First-principles data

We ran optB88-vdW//rev-vdW-DF2 on NH$_{3}$ on Mo(110) precovered with 1.1 ethylbenzene molecules per nm² (1.75 nm² cell, PhEt: ethylbenzene) (remark: the same calculation in rev-vdW-DF2 missed its lab check on clean surfaces; the clean surface's cell may differ in width) and found that its change in adsorbate binding energy from the clean surface (positive = weakened, negative = strengthened) is 0.09 eV.
When a T-phase (P42/nmc) HfO$_{2}$ (110) film with 6 layers of metal ions and vacuum on both sides (indexed on a 3.6 × 3.6 × 5.2 Å cell, with 1 HF taken up on each face per 26 Å² cell) is calculated with one-shot HSE06 on r2SCAN+rVV10 orbitals and geometries (remark: this method missed its lab check; it may have no barrier to the lower form; sensitive to the arrangement of H; only metastable; the k-mesh can miss a band edge), the E$_{vac}$ − E$_{VBM}$(bulk) averaged over both surfaces is 8.91 eV.
We ran DD-r2SCAN on an Au interstitial ($\mathrm{Au_{i}}$) in diamond cubic Si (net spin 0 μB at charge +1 and 1 μB at charge 0) (remark: one charge is never the lowest (negative U); such values missed their lab check) and found that its optical ionization energy (vertical) for electron detrapping from charge 0 is 0.39 eV and its E$_{em}$ for hole capture at q = 0 (vertical, if radiative) is 0.75 eV.
We ran DFT-HSE06 on a Sr atom occupying a C lattice site ($\mathrm{Sr_{C}}$) in 4H-SiC (on the 2a site with 4 Si neighbours at a mean 1.89 Å, with the pure elements as reservoirs) (remark: not checked against measurements) and found that its formation energy E$_{f}$ of the defect with charge +4 for a Fermi level at the top of the valence band is 5.69 eV, its formation energy E$_{f}$ of the defect with charge +3 for a Fermi level at the top of the valence band is 6.28 eV and its formation energy E$_{f}$ of the defect with charge -1 for a Fermi level at the top of the valence band is 15.12 eV.
When the complex formed by a N atom occupying an O lattice site and a Ga atom occupying a Si lattice site ($\mathrm{N_{O}}$–$\mathrm{Ga_{Si}}$) in alpha-quartz SiO$_{2}$ (charge -1, C1 symmetry, local vibrational mode: the only one, mainly a stretch of Si-N, in a phonon gap) is calculated with DFT-r2SCAN (remark: its lab check passed, but had no case like this), the Δω$_{harm}$ (¹⁴N → ¹⁵N at the defect N) is -21.8 cm-1 and the ²⁸Si→³⁰Si isotope shift of the harmonic frequency for one Si atom 1.69 Å from the defect's N is -8.5 cm-1.
We ran PBEsol + transition-state theory with r2SCAN vibrations on Al$_{3}$V [I4/mmm] (0.2 at.% excess Al, D022 structure) (remark: the same calculation in r2SCAN missed its lab check on diffusion in compounds; a lower path may exist; uses lower magnetic states in which it wasn't relaxed) and found that its E$_{a}$(V, ∥ c, 300 °C) for net transport, non-tracer is 4.78 eV, its log10 of the mass-transport (non-tracer) diffusion coefficient of V along the c axis in cm²/s at 100 °C is -64.2, its log10 of the mass-transport (non-tracer) diffusion coefficient of V along the c axis in cm²/s at 300 °C is -41.7 and its log10 of the mass-transport (non-tracer) diffusion coefficient of V along the c axis in cm²/s at 400 °C is -35.5.
When a Ga atom (bonded to 5 O; 2.89 Å from the defect) at an O vacancy holding two H (charge +2; as one H on metal and a hydroxyl; the missing O was bonded to 3 Ga; nearest metals Ga at 1.8 Å, Ga at 1.8 Å, Ga at 2.6 Å, Ga at 3.1 Å and Ga at 3.5 Å) in non-crystalline Ga$_{2}$O$_{3}$ is calculated with DFT-r2SCAN (remark: such values missed their lab check; a learned potential made the glass), the C_Q (e²qQ/h) of ⁷¹Ga is 17.8 MHz and the η$_{Q}$ is 0.27.
We ran r2SCAN + Boltzmann transport on Ru-adsorbed bcc W(110), 1 Ru atom per simulation cell (114 Å² surface cell) (remark: this method missed its lab check) and found that its non-specularity 1 − p of electron scattering (0 if specular) is 0.295, its resistivity size-effect coefficient per surface, Δρ × t, thick-film limit, average over current directions is 4.29 μΩ cm nm, its Δρ·d per surface, thick-film limit, I ∥ [001] is 5.16 μΩ cm nm, its Δρ·d per surface, thick-film limit, I ∥ [1$\bar{1}$0] is 3.42 μΩ cm nm, its diffuse surface scattering cross section per defect is 28.9 Å² and its increase in ρt over the clean surface, normalized to 1 defect per nm² is 4.20 μΩ cm nm.
When adsorbed TaNF$_{4}$ on ε-TaN(10$\bar{1}$1) (N termination) is calculated with rev-vdW-DF2, the net atoms-in-molecules (AIM) charge of the adsorbate is -1.47 e, the adsorption-induced work function change at a coverage of one adsorbate per 1.12 nm² is 1.00 eV and the wavenumber of the stiffest harmonic adsorbate mode is 855 cm-1.
We ran r2SCAN+rVV10//rev-vdW-DF2 on ZrBr$_{4}$ [P2/c] (remark: not checked against measurements; has imaginary modes) and found that its harmonic ΔG of formation from Zr(s) + Br$_{2}$(g) at 200 °C and 1 bar Br$_{2}$ is -1.524 eV atom⁻¹, its harmonic ΔG of formation from Zr(s) + Br$_{2}$(g) at 300 °C and 1 bar Br$_{2}$ is -1.464 eV atom⁻¹ and its harmonic ΔG of formation from Zr(s) + Br$_{2}$(g) at 400 °C and 1 bar Br$_{2}$ is -1.405 eV atom⁻¹.
When the gas-phase dissociative ionization e⁻ + Rh(CO)(PH3) → Rh(PH3) + CO⁺ + 2 e⁻ is calculated with B2GP-PLYP-D3(BJ)//ωB97X-D3(BJ) (remark: not checked against measurements), the E$_{th}$ (thermochemical, 0 K) is 15.89 eV.
When Al on Hf's site next to F on O's site in HfZrO4 [Pc] (polar orthorhombic phase, Hf and Zr in alternate (001) planes, charge 0, on the O site with 2 Hf at 2.04 to 2.13 Å and 1 Zr at 2.17 Å) is calculated with DFT-r2SCAN, the atoms-in-molecules (AIM) charge of one oxygen atom 3.6 Å from the defect's center is -1.35 e, the atoms-in-molecules (AIM) charge of one zirconium atom 3.7 Å from the defect's center is 2.66 e, the atoms-in-molecules (AIM) charge of one oxygen atom 3.7 Å from the defect's center is -1.33 e and the atoms-in-molecules (AIM) charge of one hafnium atom 3.8 Å from the defect's center is 2.65 e.
We ran DFT-r2SCAN on a Ga atom (bonded to 5 O at 1.83 to 2.09 Å) in amorphous In-Ga-O with In:Ga = 2:1 (defect-free, quenched sample 1) (remark: such values missed their lab check; a learned potential made the glass) and found that its C_Q (e²qQ/h) of ⁷¹Ga is -24.9 MHz and its η$_{Q}$ is 0.33.
We ran harmonic transition-state theory on r2SCAN+rVV10//rev-vdW-DF2 on RuF* → Ru* + F* on O-precovered Ru(0001) (11.8 O/nm²) (1.02 nm² cell) (remark: the same calculation in rev-vdW-DF2 missed its lab check on clean surfaces' barriers; the products may have a lower form, or attract) and found that its log10 of the reverse reaction rate per site in s⁻¹ at unit coverages and 300 °C is 11.6.
When the reaction Rh(acac)3* → Rh(acac)2* + acac* on Rh(111) (acac: acetylacetonate) is calculated with RPBE//rev-vdW-DF2 (remark: only an estimate, as no saddle converged), the apparent activation barrier, referenced to the gas-phase reactant is 2.39 eV.
When gaseous BCl2(OSiMe3) (name: dichloro(trimethylsiloxy)borane) is calculated with ωB97X-D3(BJ), the net Hirshfeld charge on the B atom is 0.23 e, the lowest Cl Hirshfeld atomic charge is -0.09 e, the most positive Hirshfeld charge on a single Cl atom is -0.08 e and the Hirshfeld charge on the trimethylsiloxo ligand is -0.05 e.